Within EAM (force field), Pd$_{3}$Cu (space group P6$_{3}$/mmc, No. 194) is found to have a volume of 14.2 Å³ per atom.
TaMoW$_{6}$ (space group P4/mmm, No. 123) was studied in LAK, where its volume equals 16.4 Å³ per atom.
LaY$_{2}$Cd$_{3}$ (space group P-3m1, No. 164) was studied in PBEsol, where its volume equals 26.4 Å³ per atom.
SrPdP (space group P-6m2, No. 187) was studied in PBEsol, where its volume equals 21.4 Å³ per atom.